Computed values

gaseous TeF5 (name: tellurium pentafluoride) was studied in ωB97X-D3(BJ), where its shortest Te-F distance (center to ligand) equals 1.824 Å, its longest Te-F distance (center to ligand) equals 1.884 Å, its smallest F-Te-F angle equals 90 degrees and its largest F-Te-F angle equals 180 degrees.